First-principles data

r2SCAN predicts that the Mössbauer hyperfine parameters of 193Ir in Ir2Mg2Si (space group P4/mbm) has an Ir Mössbauer isomer shift with respect to iridium metal of 0.14 mm/s.

r2SCAN gives LaIr2Sn2 (space group I4/mmm) an unscreened Drude ħω_p of 4.97 eV, a lowest bare plasma energy over all polarisations of 4.32 eV, a lowest bulk plasmon energy of 14.15 eV, a total solar absorptance of an opaque surface of 45 %, a visible light transmittance of a 10 nm film of 27 % and a width of the photon-energy range with hyperbolic dispersion of 0.00 eV.

r2SCAN gives C2CoLu (space group Amm2) an interband contribution to ε_2 at 3 eV of 12 and an interband contribution to ε_2 at 5 eV of 5.6.

r2SCAN predicts that Nb4Mo3Re (space group Pmmm) has a real part of the relative permittivity at 633 nm of -2.0 and a dielectric loss factor ε″ at 633 nm wavelength of 21.

r2SCAN predicts that Ni5RuZn6 (space group Cmmm) has a Ni 3d projected DOS at the Fermi level (states/eV per Ni atom) of 0.36, a Ru 4d projected DOS at the Fermi level (states/eV per Ru atom) of 0.70 and a Zn 3d projected DOS at the Fermi level (states/eV per Zn atom) of 0.013.

r2SCAN+U predicts that CaI6RbU (space group P-31c) has a distance to the convex hull of 16 meV atom⁻¹ and a volumetric mass density of 4.13 g/cm^3.

r2SCAN gives Cu6SnZn6 (space group Immm) a N(E_F) of 0.22 per eV per atom.

r2SCAN+rVV10 gives Br6IrK2 (space group C2/m) a ΔH_f of -1.08 eV/atom.

r2SCAN predicts that Ca4TlPb3 (space group P4/mmm) has a n(Pb 6p) per atom summed over filled states of 3.4 and a centre of gravity of the occupied Pb 6p states with respect to the Fermi energy of -1.85 eV.

r2SCAN gives S3SbSc4 (space group P6_3/mmc) a reflectivity (450 nm) of 28 %, a reflectivity (550 nm) of 39 %, a reflectivity (633 nm) of 53 % and a reflectivity (650 nm) of 56 %.

r2SCAN predicts that Fe4ScSn6 (space group I-42m) (remark: metallic, and in good metals electrons carry most of the heat) has a bulk/shear modulus ratio of 2.64, a longitudinal sound velocity of 3.93 km/s, a transverse wave speed c_T of 1.97 km/s, an average acoustic velocity of 2.21 km/s, a Debye temperature θ_D of 242 K and a κ_ph,min of 0.59 W/(m·K).

r2SCAN+rVV10 shifted to the HSE06 gap gives C16H18N2O9 (space group P1) a direct-transition absorption onset at α = 1 × 10⁴ cm⁻¹ of 4.43 eV, a theoretical absorption onset energy minus bandgap of 0.79 eV, a direct-transition absorption onset at α = 10 × 10⁴ cm⁻¹ of 4.58 eV, a direct absorption coefficient at 589 nm of 0.00 per μm and a photovoltaic efficiency limit of a 0.5 μm film from direct optical transitions of 0.0 %.

r2SCAN gives Hf2MgZr2 (space group C2/c) a theoretical band gap including spin-orbit coupling of 0.00 eV.

r2SCAN gives Ba2Mg5Zn5 (space group Pmmm) a N(E_F) of 0.55 per eV per atom.

r2SCAN gives AuSi3V12 (space group Pmmm) a plasma energy of 1.81 eV, a √⟨v_F²⟩ of 1.17 ×10⁵ m/s, a product of electrical resistivity ρ and carrier mean free path λ of 20.0 ×10⁻¹⁶ Ω m², a lowest Drude plasma frequency of 1.79 eV, a Drude plasma energy (maximum over directions) of 1.84 eV and a ρλ along the most favorable axis of 18.5 ×10⁻¹⁶ Ω m².

r2SCAN+U gives Ce2AcUO8 (space group Pmmm) a magnetic moment of 0.00 μB per atom.

r2SCAN+rVV10 gives BiSbTh (space group P4/nmm) a plasma energy of 4.67 eV, a √⟨v_F²⟩ of 9.21 ×10⁵ m/s, a product of electrical resistivity ρ and carrier mean free path λ of 22.4 ×10⁻¹⁶ Ω m², a lowest Drude plasma frequency of 3.17 eV, a Drude plasma energy (maximum over directions) of 5.26 eV and a ρλ along the most favorable axis of 18.4 ×10⁻¹⁶ Ω m².

r2SCAN gives GeNi6Zr2 (space group P-3m1) a width of the photon-energy range with hyperbolic dispersion of 0.00 eV and a mean ε2 over 800–2500 nm (interband only, no Drude term) of 44.

r2SCAN+U predicts that Cl6Cu2LiMn (space group C2/c) has a first-neighbor distance r(Cu–Cl) of 2.24 Å, a first-neighbor distance r(Mn–Cl) of 2.50 Å and a first-neighbor distance r(Li–Cl) of 2.52 Å.

r2SCAN gives Nd3CoGaS7 (space group P63) an average Bader volume of Nd of 18.7 Å³, an average Bader volume of Co of 10.8 Å³, an average Bader volume of Ga of 11.7 Å³ and an average Bader volume of S of 26.4 Å³.

r2SCAN predicts that CuNSeSr2 (space group P4/mmm) has an energy separation between the two highest valence bands of 0.00 eV.

r2SCAN+rVV10 shifted to the HSE06 gap predicts that BH3Se (space group Pmc2_1) has a static index of refraction (electronic only) of 1.87, a high-frequency relative permittivity of 3.51, a n at 589 nm of 1.91, a zero-frequency electronic birefringence Δn(0) of 0.237, a birefringence Δn at 589 nm of 0.262 and an Abbe value of 31.

r2SCAN predicts that AgGa2Sc5 (space group I4/mcm) has an unscreened Drude ħω_p of 1.64 eV, a lowest bare plasma energy over all polarisations of 1.46 eV, a lowest bulk plasmon energy of 13.43 eV, a negative of the ratio of the real to the imaginary part of the permittivity at 633 nm of 0.55, a total solar absorptance of an opaque surface of 43 % and a visible light transmittance of a 10 nm film of 45 %.

r2SCAN predicts that Ni3PdSe6Tl2 (space group P-3m1) has a band center ε_4d − E_VBM of occupied Pd states of -3.78 eV, a n(Se 4p) per atom summed over filled states of 4.4 and a band center ε_4p − E_VBM of occupied Se states of -3.38 eV.

r2SCAN predicts that HfZrTiPd4As4 (space group Pm) has an absolute value of the nuclear quadrupole coupling constant of zirconium of 18.4 MHz, a highest Zr NQR frequency of 5.03 MHz, a principal component of the electric field gradient at the titanium site of -1.39 ×10²¹ V/m², an asymmetry parameter η of the Ti EFG tensor of 0.41, an absolute value of the nuclear quadrupole coupling constant of titanium of 8.30 MHz and a highest Ti NQR frequency of 1.75 MHz.

r2SCAN predicts that Ba2GaIn3Zn4 (space group P-4m2) has a reflectivity (450 nm) of 54 %, a reflectivity (550 nm) of 54 %, a reflectivity (633 nm) of 55 % and a reflectivity (650 nm) of 55 %.

r2SCAN gives Ca2GeNi4Sb3 (space group P-4m2) a position of the reflectivity dip of 460 nm and a dip reflectivity R_dip of 31 %.

r2SCAN gives Ba2MgO7Si2 (space group C2/c) a stiffness coefficient c44 of 31.3 GPa, a stiffness coefficient c55 of 42.2 GPa, a stiffness coefficient c66 of 30.4 GPa, a stiffness coefficient c15 of -19.4 GPa, a stiffness coefficient c25 of 5.8 GPa and a stiffness coefficient c35 of -12.5 GPa.

r2SCAN gives NiTe2Ti6 (space group P-62m) a first-neighbor distance r(Ti–Ni) of 2.44 Å and a first-neighbor distance r(Ti–Te) of 2.80 Å.

r2SCAN+U+rVV10 predicts that Br9Mn2SnTl3 (space group P-3m1) has a conduction-band density-of-states effective mass of 0.35 m0, a conduction band effective density of states N_c at 300 K of 5.1e+18 cm^-3, a spacing of the two lowest conduction bands in the spin channel of the CBM of 0.30 eV, a hole effective mass of 1.7 m0, a hole DOS mass m_dh of 2.5 m0 and a 300 K effective density of valence-band states N_V of 9.9e+19 cm^-3.

r2SCAN gives InIrZr (space group Pnma) an interband contribution to ε_2 at 3 eV of 17 and an interband contribution to ε_2 at 5 eV of 12.

r2SCAN predicts that Cu5Li2O14Si4 (space group P-1) has a spacing between the uppermost valence band and the next one of like spin of 0.00 eV.